HfN in Fm3̄m, cubic, Mn_Hf, rich limits set by the pure elements or spontaneous vacancies, ignoring other compounds
functional: optB86b-vdW on r2SCAN geometries
remark: not checked against measurements
solution energy (Hf-rich, Mn from bulk Mn): 2.54 eV
solution energy (N-rich, Mn from bulk Mn): 0.88 eV

CW in P6̄m2, hexagonal, Ag_C
functional: optB86b-vdW on r2SCAN geometries
remark: not checked against measurements
solution energy (against bulk Ag and diamond): 9.95 eV

Si₂Ti in Cmcm, orthorhombic, F bound to the Ti vacancy, F next to 1 Si, host Si displaced off the lattice sites, including the vacancy's formation, F taken from F2 gas, removed Ti referred to the pure element
functional: RPBE on rescaled r2SCAN geometries
remark: not checked against measurements
solution energy (without zero-point energy): 1.57 eV
solution energy (with zero-point energy from r2SCAN): 1.60 eV

NZr in Fm3̄m, cubic, Si_N, rich limits set by the pure elements or spontaneous vacancies, ignoring other compounds
functional: RPBE on r2SCAN geometries
remark: not checked against measurements
solution energy (Zr-rich, Si from bulk Si): 2.27 eV
solution energy (N-rich, Si from bulk Si): 4.24 eV

porous organosilicate glass (SiCOH) with two methyl groups to three Si (modelled as Si27C18O45H54), one He atom, at one cell's lowest site, centred 2.74 Å from the nearest atom of the undisturbed glass, closest contact He to H 2.78 Å
functional: r2SCAN on r2SCAN+rVV10 geometries
remark: not checked against measurements; the glass is a bond-switching model
solution energy (from the free gas, negative if bound): 0.00 eV

W2C in P-31m, Cu on C's site, the lowest of the inequivalent sites, rich limits set by the pure elements or spontaneous vacancies, ignoring other compounds
functional: RPBE on r2SCAN geometries
remark: not checked against measurements
solution energy (W-rich, Cu from bulk Cu): 3.55 eV
solution energy (C-rich, Cu from bulk Cu): 3.65 eV

Ta4N5 in I4/m, Co on Ta's site, rich limits set by the pure elements or spontaneous vacancies, ignoring other compounds
functional: RPBE on r2SCAN geometries
remark: not checked against measurements
solution energy (Ta-rich, Co from bulk Co): 2.88 eV
solution energy (N-rich, Co from bulk Co): 1.11 eV

excess La atom in non-crystalline Ga₂O₃, charge +1, Fermi level at mid-gap, mean over cells' lowest sites
functional: DFT-r2SCAN
remark: not checked against measurements; a learned potential made the glass
solution energy (against bulk La): -5.70 eV
solution energy (against a free La atom): -9.63 eV

Zr in P6₃/mmc, hexagonal, H–vacancy complex, H next to 3 Zr, including the vacancy's formation, H taken from H2 gas
functional: PBEsol on rescaled r2SCAN geometries
remark: not checked against measurements
solution energy (without zero-point energy): 1.39 eV
solution energy (with zero-point energy from r2SCAN): 1.46 eV

extra Rh atom in organosilicate low-k glass (SiCOH) with one methyl group bonded to each Si, charge 0, mean over cells' lowest sites
functional: PBEsol on r2SCAN geometries
remark: not checked against measurements; the glass is a bond-switching model
solution energy (against bulk Rh): 3.68 eV
solution energy (against a free Rh atom): -2.99 eV

Pt in Fm3̄m, cubic, Cᵢ, most stable site, C next to 4 Pt, C taken from diamond
functional: RPBE on rescaled r2SCAN geometries
remark: the same calculation in r2SCAN missed its lab check on heats of solution; run without spin, though r2SCAN would give the crystal moments
solution energy (without zero-point energy): 1.51 eV

Al3Sc in Pm-3m, Mg on Sc's site
functional: RPBE on r2SCAN geometries
remark: not checked against measurements
solution energy (against bulk Mg and bulk Sc): 2.08 eV

excess Au atom in non-crystalline Ta₂N, relaxed from the largest voids, mean over sites
functional: PBEsol on r2SCAN geometries
remark: not checked against measurements; a learned potential made the glass; the glass settled further at some sites
solution energy (against bulk Au): 0.02 eV

interstitial Sn atom in a-SiOₓ (x = 1.5), charge 0, mean over cells' lowest sites
functional: DD-PBE0 on r2SCAN geometries
remark: not checked against measurements; the glass is a bond-switching model
solution energy (against a free Sn atom): -0.38 eV

extra Cu atom in organosilicate low-k glass (SiCOH) with one methyl group bonded to each Si, charge -1, Fermi level at mid-gap, mean over cells' lowest sites
functional: HSE06 on r2SCAN geometries
remark: not checked against measurements; the glass is a bond-switching model
solution energy (against a free Cu atom): 0.91 eV

Rh in Fm-3m, interstitial He, most stable site, He taken from He gas
functional: r2SCAN+rVV10 on rescaled r2SCAN geometries
remark: not checked against measurements
solution energy (without zero-point energy): 5.17 eV
solution energy (with zero-point energy from r2SCAN): 5.26 eV

AlNi₃ in Pm3̄m, cubic, B bound to the Ni vacancy, B next to 5 Ni, including the vacancy's formation, B taken from α-rhombohedral B, removed Ni referred to the pure element
functional: PBEsol on rescaled r2SCAN geometries
remark: not checked against measurements; run without spin, though r2SCAN would give the crystal moments
solution energy (without zero-point energy): 0.35 eV

AlSc in Pm3̄m, cubic, F bound to the Sc vacancy, F next to 2 Al and 3 Sc, including the vacancy's formation, F taken from F2 gas, removed Sc referred to the pure element
functional: DFT-r2SCAN
remark: not checked against measurements
solution energy (without zero-point energy): -2.21 eV
solution energy (with zero-point energy): -2.20 eV

excess Mo atom in non-crystalline Ta₂O₅, charge +5, Fermi level at mid-gap, mean over cells' lowest sites
functional: r2SCAN+rVV10 on r2SCAN geometries
remark: not checked against measurements; a learned potential made the glass
solution energy (against bulk Mo): -2.06 eV
solution energy (against a free Mo atom): -8.05 eV

AlOs in Pm3̄m, cubic, Cl bound to the Al vacancy, Cl next to 4 Al and 3 Os, one Os atom moved from its own site to a site of Al, including the vacancy's formation, Cl taken from HCl with release of H2, removed Al referred to the pure element
functional: PBEsol on rescaled r2SCAN geometries
remark: not checked against measurements
solution energy (without zero-point energy): 5.16 eV
solution energy (with zero-point energy from r2SCAN): 5.15 eV

AlCTi₂ in P6₃/mmc, hexagonal, Cu_C
functional: optB86b-vdW on r2SCAN geometries
remark: not checked against measurements
solution energy (against bulk Cu and diamond): 5.60 eV

Al₃Ti in I4/mmm, tetragonal, O bound to the Ti vacancy, O next to 3 Al and 1 Ti, including the vacancy's formation, O taken from O2 gas, removed Ti referred to the pure element
functional: PBEsol on rescaled r2SCAN geometries
remark: not checked against measurements
solution energy (without zero-point energy): -0.65 eV
solution energy (with zero-point energy from r2SCAN): -0.62 eV

TiO₂ glass, one H2O molecule, at one cell's lowest site, centred 2.39 Å from the nearest atom of the undisturbed glass, closest contact H to O 1.56 Å
functional: rev-vdW-DF2 on r2SCAN+rVV10 geometries
remark: not checked against measurements; a learned potential made the glass; for the intact gas, which may also react with the glass
solution energy (from the free gas, negative if bound): -0.58 eV

Os in P63/mmc, Cu on Os's site
functional: RPBE on r2SCAN geometries
remark: not checked against measurements
solution energy (against bulk Cu): 1.35 eV

excess Na atom in non-crystalline MgSiO₃, charge +1, Fermi level at mid-gap, mean over cells' lowest sites
functional: HSE06 on r2SCAN geometries
remark: not checked against measurements; a learned potential made the glass; the glass settled further in some cells
solution energy (against a free Na atom): -3.45 eV

excess Al atom in non-crystalline MgSiO₃, charge 0, mean over cells' lowest sites
functional: HSE06 on r2SCAN geometries
remark: not checked against measurements; a learned potential made the glass; charge or spin leaves the guest in some cells; an electronic state is unsure; the glass settled further in some cells
solution energy (against a free Al atom): -2.30 eV

Mo2N in I41/amd, Au on Mo's site
functional: optB86b-vdW on r2SCAN geometries
remark: not checked against measurements; the host's order may not be its lowest; the perfect host can distort, which makes this less sure; may not be converged with the cell's size
solution energy (against bulk Au and bulk Mo): 1.79 eV

NNb₂ in P3̄1m, trigonal, Ruᵢ
functional: RPBE on r2SCAN geometries
remark: not checked against measurements; a lower, disordered structure isn't counted
solution energy (against bulk Ru): 5.78 eV

a-C:H with a hydrogen content of 36 at.% (simulation cell C₉₆H₅₄), one N2 molecule, at one cell's lowest site, centred 2.15 Å from the nearest atom of the undisturbed glass, closest contact N to H 2.16 Å
functional: rev-vdW-DF2 on r2SCAN+rVV10 geometries
remark: not checked against measurements; the glass is a bond-switching model; for the intact gas, which may also react with the glass
solution energy (from the free gas, negative if bound): 0.26 eV

CMo in P6̄m2, hexagonal, Cu_C
functional: RPBE on r2SCAN geometries
remark: not checked against measurements
solution energy (against bulk Cu and diamond): 5.45 eV

amorphous HfSiO4, one Kr atom, at one cell's lowest site, centred 2.97 Å from the nearest atom of the undisturbed glass, closest contact Kr to O 3.08 Å
functional: PBE0-D3(BJ) on r2SCAN+rVV10 geometries
remark: not checked against measurements; a learned potential made the glass
solution energy (from the free gas, negative if bound): -0.19 eV

CTi in Fm3̄m, cubic, B bound to the Ti vacancy, B next to 4 C, host C displaced off the lattice sites, including the vacancy's formation, B taken from α-rhombohedral B, removed Ti referred to the pure element
functional: DFT-r2SCAN
remark: not checked against measurements
solution energy (without zero-point energy): 5.39 eV